Computed values

We ran r2SCAN + SOC on mobile electrons in Pd2P2O7 (C2/c) (remark: The undoped crystal's own electrons and holes change the coefficient by 10 μV/K or more up to 10¹⁸ per cm³ at 900 K, and the second set's often at heavier doping and lower temperature too. Those values hang on the gap, and on giving electrons and holes the same relaxation time. r2SCAN usually makes a gap too narrow. HSE06 gives these bands a gap of 2.85 eV) and found that its Seebeck coefficient at 600 K and a carrier concentration of 1e+18 cm⁻³ is -721 μV/K, its Seebeck coefficient at 600 K and a carrier concentration of 1e+19 cm⁻³ is -523 μV/K, its Seebeck coefficient at 600 K and a carrier concentration of 1e+20 cm⁻³ is -328 μV/K and its Seebeck coefficient at 600 K and a carrier concentration of 1e+21 cm⁻³ is -151 μV/K.
We ran HSE06 + SOC on holes in Na2CO3 (C2/m) and found that its Seebeck coefficient at 600 K and a carrier concentration of 1e+18 cm⁻³ is 772 μV/K, its Seebeck coefficient at 600 K and a carrier concentration of 1e+19 cm⁻³ is 574 μV/K, its Seebeck coefficient at 600 K and a carrier concentration of 1e+20 cm⁻³ is 376 μV/K and its Seebeck coefficient at 600 K and a carrier concentration of 1e+21 cm⁻³ is 185 μV/K.
When holes in Ba2Pd(AsO4)2 (C2/m) is calculated with HSE06 + SOC (remark: The holes are so heavy that they may hop rather than move in bands, which the calculation assumes), the Seebeck coefficient at 600 K and a carrier concentration of 1e+18 cm⁻³ is 784 μV/K, the Seebeck coefficient at 600 K and a carrier concentration of 1e+19 cm⁻³ is 586 μV/K, the Seebeck coefficient at 600 K and a carrier concentration of 1e+20 cm⁻³ is 387 μV/K and the Seebeck coefficient at 600 K and a carrier concentration of 1e+21 cm⁻³ is 182 μV/K.
When mobile holes (h⁺) in Ge(PO4)F (Pnma) is calculated with HSE06 + SOC, the Seebeck coefficient at 600 K and a carrier concentration of 1e+18 cm⁻³ is 795 μV/K, the Seebeck coefficient at 600 K and a carrier concentration of 1e+19 cm⁻³ is 596 μV/K, the Seebeck coefficient at 600 K and a carrier concentration of 1e+20 cm⁻³ is 398 μV/K and the Seebeck coefficient at 600 K and a carrier concentration of 1e+21 cm⁻³ is 199 μV/K.
When electrons in CaSc2S4 (Pnma) is calculated with HSE06 + SOC, the Seebeck coefficient at 600 K and a carrier concentration of 1e+18 cm⁻³ is -544 μV/K, the Seebeck coefficient at 600 K and a carrier concentration of 1e+19 cm⁻³ is -348 μV/K, the Seebeck coefficient at 600 K and a carrier concentration of 1e+20 cm⁻³ is -165 μV/K and the Seebeck coefficient at 600 K and a carrier concentration of 1e+21 cm⁻³ is -68 μV/K.
When mobile electrons in tetragonal SmVO4 (I4_1/amd) is calculated with r2SCAN + SOC, the Seebeck coefficient at 600 K and a carrier concentration of 1e+18 cm⁻³ is -602 μV/K, the Seebeck coefficient at 600 K and a carrier concentration of 1e+19 cm⁻³ is -404 μV/K, the Seebeck coefficient at 600 K and a carrier concentration of 1e+20 cm⁻³ is -214 μV/K and the Seebeck coefficient at 600 K and a carrier concentration of 1e+21 cm⁻³ is -70 μV/K.
We ran HSE06 + SOC on holes in Y2GeO5 (Pnma) and found that its Seebeck coefficient at 600 K and a carrier concentration of 1e+18 cm⁻³ is 799 μV/K, its Seebeck coefficient at 600 K and a carrier concentration of 1e+19 cm⁻³ is 601 μV/K, its Seebeck coefficient at 600 K and a carrier concentration of 1e+20 cm⁻³ is 402 μV/K and its Seebeck coefficient at 600 K and a carrier concentration of 1e+21 cm⁻³ is 198 μV/K.
When holes in Ca6Ge2NF (Fm-3m) is calculated with r2SCAN + SOC (remark: The undoped crystal's own electrons and holes change the coefficient by 10 μV/K or more up to 10¹⁸ per cm³ at 600 K and up to 10¹⁹ at 900 K, and the second set's often at heavier doping and lower temperature too. Those values hang on the gap, and on giving electrons and holes the same relaxation time. r2SCAN usually makes a gap too narrow. HSE06 gives these bands a gap of 0.66 eV), the Seebeck coefficient at 600 K and a carrier concentration of 1e+18 cm⁻³ is 354 μV/K, the Seebeck coefficient at 600 K and a carrier concentration of 1e+19 cm⁻³ is 284 μV/K, the Seebeck coefficient at 600 K and a carrier concentration of 1e+20 cm⁻³ is 137 μV/K and the Seebeck coefficient at 600 K and a carrier concentration of 1e+21 cm⁻³ is 53 μV/K.